{"compound": "O dangling bond (backed by one Si) with F in place of the O near the interface of SiO2 on Si(001) (model 3)", "system": "depth in a-SiO2 = 5.4 Å, relative to interface 1", "method": "HSE06", "remark": "one site in one model; not checked against measurements", "passivation reaction energy (negative if exothermic) exchanging atoms with F2 molecules and O2 molecules (Fermi level at mid-gap of Si) [eV]": -3.18}